## Hf<sub>2</sub>Al<sub>3</sub> (Fdd2, orthorhombic), neutral aluminum vacancy (V<sub>Al</sub>) (11-fold site), 30-site supercell
r²SCAN results
mean radial shift ⟨Δr⟩ of the defect's first neighbours (negative if inward): -0.036 Å
largest displacement of a host atom: 0.260 Å

## Ti2Pt2GeSi (R3m)
GGA-PBEsol results
directionally averaged hole effective mass (harmonic mean): 0.703 m_0
G<sub>H</sub>: 69.24 GPa
Young's modulus (Voigt–Reuss–Hill average): 183.4 GPa
stiffness matrix element C11: 280.4 GPa
stiffness matrix element C12: 128.5 GPa

## Pb<sub>2</sub>Sn<sub>2</sub>I<sub>3</sub>Br<sub>5</sub>, two-dimensional structure
GGA-PBE results
remark: doubtful: the cells may differ in a second way, such as a distortion that only some of them made, so their differences needn't come from the stated change
nearest-neighbor distance averaged over all atoms: 3.004 Å
lattice constant a: 9.135 Å
length of lattice vector b: 15.55 Å
avg. distance from Br to its 3 NNs: 3.065 Å
avg. distance from I to its 3 NNs: 3.260 Å

## GaAlAsSb (R3m, rhombohedral), silicon substituting for arsenic (Si<sub>As</sub>), +0.8% biaxial strain in the (0001) plane (indexed on the ordered cell), 1 in 7
GGA-PBE results
lattice constant a: 4.255 Å
unit-cell parameter c: 20.69 Å
mean distance between the dopant and its 4 nearest neighbours: 2.474 Å
change in average atomic volume: 0.234 %

## Fe<sub>2</sub>SSe (P2<sub>1</sub>/m, monoclinic), two-dimensional structure, 1 layer thick
DFT-LDA results
remark: doubtful
electronic DOS in a window of about ±0.2 eV centered on the Fermi energy: 0.595 states/eV per atom

## cubic KTaO<sub>3</sub>
GGA-PBE results
theoretical band gap E<sub>g</sub>: 2.11 eV
experiment: band gap 3.6 eV (n-type)

## WMoS4 (P-6m2), neutral F interstitial, 24-atom cell, from the pure elements
PBE+D3(BJ) results
formation energy: -0.08 eV

## (11-20) Ag<sub>5</sub>In<sub>3</sub> surface (P-3m1, trigonal), 7.8 Å thick film
DFT-LDA results
theoretical band gap E<sub>g</sub>: 0.00 eV